| Compound | System | Method | Remark | Initial-state ΔBE(Zn 1s) vs. the Zn mean in the defect-free film [eV] | Initial-state Zn 1s core-level binding energy shift relative to the same atom in the defect-free structure [eV] |
|---|---|---|---|---|---|
| a-InGaZnO₄ (cooling rate 270 K/ps) | Zn atom (bonded to 4 O; 3.85 Å from the defect) at interstitial H (charge -1; as H on metal; nearest metals Ga at 1.7 Å, Ga at 1.8 Å, Ga at 2.5 Å, In at 2.8 Å and Ga at 3.2 Å) | DFT (r2SCAN) | not checked against measurements; a learned potential made the glass; usually not the lowest form at this charge; includes a lasting rearrangement of the glass; without the cell's charged background, about 0.2 eV higher per unit of positive charge; with the core hole its sign may differ | -0.14 | -0.20 |